DFT results

Compound & Case & Method & Remark & Result \\
\hline
inward diffusion of H at the stepped Ru(10-15) surface & 1.0 H atoms/nm², from its most stable site on the surface to that up to 2.15 Å deep, no tunneling & RPBE + harmonic transition-state theory on rescaled rev-vdW-DF2 geometries and vibrations & - & log₁₀ rate constant (s⁻¹) at 200 °C -0.7; log₁₀ rate constant (s⁻¹) at 300 °C 1.7; log₁₀ rate constant (s⁻¹) at 400 °C 3.4 \\
the gas-phase reaction Al(N(CH3)2)(C2H5)2 → AlH(N(CH3)2)(C2H5) + C2H4 & - & transition-state theory on PBE0-D3(BJ) with Lindemann falloff & the same calculation in ωB97M-V missed its lab check on main-group rates & log10 of the first-order rate constant in s⁻¹ at 300 °C under 100 Pa of N2 -1.3 \\